First-principles data

compound, symmetry, theory, result, measured
NaBiCl4 (sodium tetrachlorobismuthate), "P-1, no. 2", r2SCAN+rVV10, density 4.05 g/cm³; energy above competing phases -8 meV/atom; cohesive energy 3.03 eV/atom, -
SY2, "R-3m, no. 166", DFT (r2SCAN), density 4.47 g/cm³; energy above competing phases 42 meV/atom; cohesive energy 5.21 eV/atom; states at Fermi level 0.59 per eV per atom, -
Br2CaNa2Te, "I4/mmm, no. 139", r2SCAN+rVV10, density 3.62 g/cm³; energy above competing phases 38 meV/atom; cohesive energy 3.46 eV/atom, -
Ni2Te2Zr, "P-3m1, no. 164", DFT (PBE), density 6.52 g/cm³; energy above competing phases 43 meV/atom; cohesive energy 4.61 eV/atom; states at Fermi level 0.33 per eV per atom, -
Na2Tl2SiSe4, P21, r2SCAN+rVV10, density 5.37 g/cm³; energy above competing phases 16 meV/atom; cohesive energy 3.33 eV/atom, -
O4SbTa, "Cc, no. 9", DFT (PBEsol), density 7.50 g/cm³, "O4SbTa (stibiotantalite, Pna21): density = 7.53 g/cm³ (calculated from X-ray cell)"
BiO3Rh, "R3m, no. 160", DFT (r2SCAN), density 9.10 g/cm³; energy above competing phases 148 meV/atom; cohesive energy 4.18 eV/atom, -
CaNiSi3, "I4mm, no. 107", DFT (r2SCAN), density 3.82 g/cm³; energy above competing phases 13 meV/atom; cohesive energy 4.64 eV/atom; states at Fermi level 0.27 per eV per atom, -
BCaNaO3, "P63/m, no. 176", DFT (r2SCAN), density 2.67 g/cm³; cohesive energy 5.71 eV/atom, -
Cu2Li3P2, "R-3m, no. 166", DFT (PBEsol), density 3.81 g/cm³; states at Fermi level 0.31 per eV per atom, -
CsCl-type BiTh, -, r2SCAN+rVV10, density 12.04 g/cm³; energy above competing phases 77 meV/atom; cohesive energy 5.13 eV/atom; states at Fermi level 0.55 per eV per atom, -
BaLiSn3, "R-3m, no. 166", DFT (r2SCAN), density 5.33 g/cm³; energy above competing phases 27 meV/atom; cohesive energy 3.20 eV/atom; states at Fermi level 0.04 per eV per atom, -